First-principles data

compound & system & method & result \\
\hline
one Ne atom on free-standing graphene with a four-atom hole (one C and its three neighbours) & activated complex for permeation & r2SCAN+rVV10 & max. harmonic vib. freq. of the guest (frozen host) 412 cm-1; harmonic wavenumber ν̃ of the 2nd highest guest mode (rigid membrane) 398 cm-1; imaginary frequency ν$_{i}$ of the reaction-coordinate mode (fixed membrane) 171 cm-1 \\
one Si atom on free-standing graphene with a 21.8° tilt boundary of pentagons and heptagons & where it lands & r2SCAN+rVV10 & max. harmonic vib. freq. of the guest (frozen host) 380 cm-1; harmonic wavenumber ν̃ of the 2nd highest guest mode (rigid membrane) 168 cm-1; 3rd highest harmonic wavenumber of the guest with the sheet frozen 152 cm-1 \\